First-principles data

bare W(110), Cl atom (bonded to 3 W of the surface; one of 2 alike) of the adsorbed product of the step MoCl4* → MoCl3* + Cl* (earlier: MoCl5 dissociates at its bond to Cl), coverage 0.88 per nm²
functional: PBEsol ΔSCF on r²SCAN+rVV10 geometries
remark: its lab check passed, but had no case like this; the product may have lower forms
Cl 2p3/2 BE (vs. EF, one-point calibration to experiment): 199.55 eV